First-principles data

According to DD-PBE0 on HSE06 geometries, a Se_O center in monoclinic zirconia (P21/c) (charge +3, spin 1/2, on the O site with 3 Zr at a mean 2.09 Å, about C1 symmetry, nucleus: O with 1 Se at 1.90 Å and 3 Zr at 2.23 to 2.26 Å, 1.9 Å from the atom with the most spin) (remark: this charge is never the stable one) has an a_iso(¹⁷O) of -20.9 MHz, an A_dip(¹⁷O) (A∥ = A_iso + 2A_dip) of -15.5 MHz, a ¹⁷O nuclear quadrupole coupling e²Qq/h of -6.22 MHz and a net spin within the atom's Voronoi cell of 0.085 electrons.

According to r²SCAN+rVV10, the band of the bend of OH bonded to Si (mixed with the motion of the slab's own bonds; the lower in wavenumber of 2 such; one mode per cell) at the reacting site before the step O-H* + SiPh(OMe)3 → O-SiPh(OMe)2* + MeOH on amorphous SiO2 slab bearing 4.1 OH per square nanometer of surface (1.5 nm² surface cell) (remark: one small patch, and a learned potential made the glass; less sure, as it couples to atoms that were held) has a band composition (share of the assigned motion) of 70 %.

According to HSE06 ΔSCF on r²SCAN+rVV10 geometries, a surface Hf atom (bonded to 5 O, and to P of the adsorbate; 0.9 Å below the adsorbate-free surface's top heavy atom) beside intact adsorbed PH3 on clean monoclinic HfO2(001) slab (surface concentration Γ = 0.95 nm⁻²) (remark: its lab check passed, but had no case like this; the surface is metastable, as it has a lower form; less sure for a transition metal in a compound) has a Hf 4f7/2 core-level shift with respect to the substrate line of -0.05 eV.

According to RPBE on rescaled PBEsol geometries, nickel (Ni) (Fm-3m) (remark: not checked against measurements) has a bulk Sharvin conductance per unit area in the [001] direction at 300 K of 1.76 ×10¹⁵ S/m².

At the one-shot HSE06 on r²SCAN+rVV10 orbitals and geometries level, a (001) slab in vacuum with 5 cation layers cleaved from bulk θ-Al2O3 (space group C2/m) (indexed with a = 11.8 Å, b = 2.9 Å, c = 5.6 Å, no adsorbates) (remark: this method missed its lab check; the k-mesh can miss a band edge) shows a bulk-referenced IP of the surface with the higher vacuum energy of 10.97 eV.

According to r²SCAN+rVV10, the etch step CH3Cl(g) → CH3 (on 1 Ge) + Cl (on 1 Ge) (CH3Cl breaking its C-Cl bond) on bare Ge(111), with adatoms and rest atoms (2×2) (cell area 1.66 nm²) (remark: not checked against measurements) has an adsorption energy E_ads before reaction (negative = exothermic) of -0.36 eV and an E(product) − E(separated reactants) of -2.08 eV.

At the PBEsol on r²SCAN geometries level, a Ru_Au center in purple plague (AuAl2) (Fm-3m) (Δμi ≤ 0 and vacancy E_f ≥ 0 as the only bounds on the rich limits, no limits from other compounds) (remark: not checked against measurements) shows a heat of solution of bulk ruthenium at the Au-rich limit of 0.39 eV and a heat of solution of bulk ruthenium at the Al-rich limit of -0.96 eV.

At the hybrid DFT (HSE06) level, a Pd_C center in diamond (carbon) (charge -1, spin 3/2, about Td symmetry, nucleus: C with 4 C at 1.52 to 1.54 Å, 5.06 Å from the atom with the most spin, mean of 12 alike) shows an isotropic HFCC for ¹³C of 1.83 MHz, a b(¹³C) (where A∥ = a + 2b) of 0.37 MHz, a net spin within the atom's Voronoi cell of 0.006 electrons, an integrated s spin density inside the atomic PAW sphere of 0.001 electrons and a spin-up minus spin-down p occupation in the atom's PAW sphere of 0.004 electrons.

At the rev-vdW-DF2 level, atomic H adsorbed on Ru(0001) precovered with 4.9 I per nm² (1.02 nm² cell) (remark: this method missed its lab check on clean surfaces) shows a formation energy E_f with respect to gaseous H2 of -0.36 eV and a change in E_ads with respect to the pristine surface (positive = less strongly bound) of 0.26 eV.

At the r²SCAN + T-matrix and Boltzmann transport level, a La_C center in 4H-silicon carbide (4H polytype, La on the hexagonal C site and relaxed off it, q = +2, 1 unpaired electron, carrier scattering excluded, averaged over directions) (remark: this method missed its lab check on dopants that give free carriers; the defect's scattering is probably a little low; leaves out scattering by the defect's spin or reorientation) shows a defect density required to reduce the lattice thermal conductivity by 10% at 300 K of 1.2e+18 cm^-3 and a defect density required to reduce the lattice thermal conductivity by 50% at 300 K of 2.4e+19 cm^-3.

According to hybrid DFT (HSE06), N on Si's site near the interface of SiO2 on Si(001) (model 3) (d_int = 3.9 Å (in Si, from interface #1)) (remark: one site in one model; this method missed its lab check) has an E(0/-1) − EV, with EV of Si of 0.68 eV.

According to RPBE//r²SCAN+rVV10, the ligand transfer F* + SiF3Cl → Cl* + SiF4, which hands Cl to a top Ga atom (originally bonded to 3 F and 2 O) on surface-fluorinated β-Ga2O3(010), 11.6 F nm⁻² (1.37 nm² supercell) (remark: not checked against measurements; the ligand ends on another atom; the surface is metastable, as it has a lower form) has a ΔE_reaction, most strongly bound state found to noninteracting products of -0.52 eV.

According to rev-vdW-DF2//r²SCAN+rVV10, S-covered W(110) at a coverage of 1.2 S atoms/nm², starting from the clean surface (0.85 nm² supercell) (remark: r2SCAN+rVV10 missed its lab check on level shifts) has a work function of 4.99 eV and a change in work function from the unmodified surface of -0.01 eV.

At the PBEsol on HSE06 geometries level, the (Be_Al + Hf_Al) complex in wurtzite aluminum nitride (charge -1, spin 1/2, about C1 symmetry, nucleus: Al with 4 N at 1.87 to 1.90 Å, 3.35 Å from the atom with the most spin) (remark: the isotropic part lacks core polarization) shows an isotropic hyperfine parameter a for ²⁷Al of 49.4 MHz and a ²⁷Al anisotropic hyperfine constant b (A∥ = a + 2b) of 1.71 MHz.

At the LAK ΔSCF on r²SCAN geometries level, an O atom (neighbours Zn at 2.00 Å (which has 4 O), In at 2.14 Å (5 O), In at 2.19 Å (5 O), In at 2.23 Å (7 O)) in amorphous ternary oxide containing indium and zinc in a mole ratio of 5 to 1 (quenched structure 3, no defects) (remark: not checked against measurements; a learned potential made the glass) shows a ΔEB(O 1s) with respect to the pristine-film O average of -0.12 eV.

At the r²SCAN+rVV10 level, the band of the Hf-N stretch of NH2 bonded to Hf (the higher in wavenumber of 2 such; one mode per cell) at the reacting site after the step N-HfCl2(NH2)* + NH3 → N-HfCl(NH2)2* + HCl (earlier: HfCl4 binds at N-H and loses Cl as HCl, then NH3 replaces the grafted group's Cl with NH2, releasing HCl) on β-Si3N4(0001) with 6.0 NH2 and 6.0 NH per nm² (1.5 nm² cell) (remark: the product may have lower forms; less sure, as it couples to atoms that were held) shows a band composition (share of the assigned motion) of 67 %.

At the HISS level, a W_Ge center in rutile germanium dioxide (P42/mnm) (net spin moment: 0 μB for charge +2, 1 μB for charge +1) shows a configuration coordinate displacement ΔQ for the +2/+1 transition of 1.25 amu^½ Å and a maximum atomic displacement between charge states +2 and +1 of 0.08 Å.

At the PBEsol on rescaled r²SCAN geometries level, He diffusing interstitially in tantalum nitride (TaN) (P-62m) (remark: not checked against measurements) shows a classical energy barrier to three-dimensional migration (no ZPE) of 2.71 eV and an activation energy for three-dimensional migration including r2SCAN zero-point energy of 2.67 eV.

At the r²SCAN + transition-state theory level, interstitial hydrogen in amorphous indium gallium zinc oxide (In:Ga:Zn = 1:1:4) (156-atom supercell, sample 6) (remark: a learned potential made the glass; the activation energy is too high, to judge by measurements) shows a log₁₀(D₀ / cm² s⁻¹) for charge state +1, 100–400 °C of -0.7.

At the RPBE on r²SCAN geometries level, an Be atom dissolved interstitially in amorphous Ta39Al14N47 (optimized from starting points in the largest free-volume pockets, avg. over sites) (remark: the same calculation in r2SCAN missed its lab check; a learned potential made the glass; single hops understate the barrier to diffusion) shows a single-hop diffusion barrier, easiest hop of 0.97 eV and an insertion energy at the transition state of the easiest hop, with respect to bulk Be of 1.41 eV.

According to r²SCAN+rVV10//rev-vdW-DF2, the dissociation of adsorbed ZnF2 into adsorbed ZnF and F on Pt(111) (remark: this method puts whole depositions too far uphill) has a surface reaction energy ΔE, each adsorbate in its own cell of 0.19 eV.

According to transition-state theory with Eckart tunneling on PBE0-D3(BJ)//ωB97X-D3(BJ), the gas-phase metathesis [NiCl2(tmeda)] + SiH(CH3)3 → [NiHCl(tmeda)] + SiCl(CH3)3 (tmeda: tetramethylethylenediamine) (remark: not checked against measurements) has a log₁₀[k∞(100 °C)/(cm³ molec⁻¹ s⁻¹)] of -27.4, a log₁₀[k∞(200 °C)/(cm³ molec⁻¹ s⁻¹)] of -25.0, a log₁₀[k∞(300 °C)/(cm³ molec⁻¹ s⁻¹)] of -23.4 and a log₁₀[k∞(400 °C)/(cm³ molec⁻¹ s⁻¹)] of -22.3.

According to r²SCAN+rVV10//rev-vdW-DF2, the Langmuir–Hinshelwood step Me-amd* + O* → CH3NC(CH3)NCH2* + OH* on Cu(111) (Me-amd: N,N'-dimethylacetamidinate) (remark: the same calculation in rev-vdW-DF2 missed its lab check) has an activation barrier with respect to the separately adsorbed reactants of 0.98 eV.

At the LAK on r²SCAN geometries level, an H atom (neighbours Ga at 1.65 Å (which has 4 O), Zn at 1.69 Å (3 O); nearest O at 2.63 and 2.64 Å) at an O vacancy holding one H (charge +1; as H on metal; the missing O was bonded to 2 Ga and 1 Zn; nearest metals Zn at 1.7 Å, Ga at 1.8 Å, Ga at 3.1 Å, Ga at 3.3 Å and Ga at 3.3 Å) in amorphous ternary oxide containing gallium and zinc in a mole ratio of 2 to 1 (remark: such values missed their lab check, which had only other elements; a learned potential made the glass) shows a ²H quadrupole coupling C_Q (eQV_zz/h) of 0.085 MHz and an asymmetry ηQ of the quadrupole coupling tensor of 0.26.

According to r²SCAN+rVV10//rev-vdW-DF2, the reaction Ru(dmbd)(CO)3* → Ru(dmbd)(CO)2* + CO* on Al-terminated RuAl(100) precovered with 1.2 dmbd per nm² (1.61 nm² cell, dmbd: 2,3-dimethylbutadiene) (remark: the same calculation in rev-vdW-DF2 missed its lab check on clean surfaces' barriers; the barrier may be far too high, as the path may not begin at the reactant's lowest pose; the saddle has no imaginary mode on a rigid slab) has a barrier height from the adsorbed reactant to the transition state of 0.97 eV.

According to r²SCAN on HSE06 geometries, an Ir_Zn center in wurtzite zinc oxide (P63mc) (charge +1, spin 1, about Cs symmetry, nucleus: O with 3 Zn at 1.96 to 1.99 Å and 1 Ir at 2.14 Å, 2.14 Å from the atom with the most spin) has a ¹⁷O nuclear quadrupole coupling e²Qq/h of 2.24 MHz and a net spin within the atom's Voronoi cell of 0.204 electrons.

According to HSE06//r²SCAN+rVV10, the reaction F(g) → F(surface) on Si(111) bearing one F per top Si atom, following adsorption of 6.9 F per nm² (1.15 nm² supercell) (remark: r2SCAN+rVV10 missed its lab check on metals; a rebuilt layer, which a real surface needn't reach) has an average reaction energy from zero to this coverage of -4.55 eV.

According to harmonic transition-state theory on optB88-vdW//rev-vdW-DF2, the reaction Al(CH3)3* + MoF6* → Al(CH3)3F* + MoF5* on Mo(111) (remark: the same calculation in rev-vdW-DF2 missed its lab check on barriers; the path may rise further; only an estimate, as no saddle converged; further bonds break past the saddle) has a log10 of the backward rate constant in site⁻¹ s⁻¹ at 300 °C and unit coverages of 0.5.

At the transition-state theory on PBEsol with r²SCAN+rVV10's prefactor level, a single Zr atom adsorbed at an A-type, square-microfaceted step of Ir(111) (remark: the same calculation in r2SCAN+rVV10 missed its lab check on barriers) shows a hopping rate per path along the step edge, at its foot, at 25 °C of 160 s⁻¹, a hopping rate per path along the step edge, at its foot, at 100 °C of 19000 s⁻¹, a hopping rate per path along the step edge, at its foot, at 250 °C of 4.4e+06 s⁻¹ and a hopping rate per path along the step edge, at its foot, at 400 °C of 9e+07 s⁻¹.

At the PBEsol on rescaled r²SCAN geometries level, a substrate-free layer, 0.65 nm thick, parallel to the (0001) plane of osmium (Os) (P63/mmc) (3-atomic-layer slab, ordered H adsorption on the top side at a coverage of 7.7 × 10¹⁴ atoms/cm²) (remark: this method missed its lab check on elements' work functions) shows an average work function of the top and bottom surfaces of 5.27 eV.

At the DFT (PBEsol) level, Mn diffusion along the Cu(111)/Al-terminated α-Al2O3(0001) coincidence interface (lattices matched 13:4 by surface cells, in-plane rotation 13.9°, Al2O3 lattice strained to fit by -4.2% and -4.2%) (remark: the same calculation in r2SCAN missed its lab check; an idealized interface; the cell's two interfaces act on each other across the thin layer) shows a segregation energy from the energetically most favorable site in bulk copper (negative if exothermic) of -0.87 eV.